First-principles data

HSE06 run on Mg4SnSiO8 [P3m1] finished: computed widest gap near the Fermi level = 4.841 eV, computed gap between filled and empty levels = 4.841 eV
PBEsol run on AgCu2PS4 [Pmn21], Hg substituting for Ag, 1 in 4 (remark: doubtful) finished: computed widest gap near the Fermi level = 0.365 eV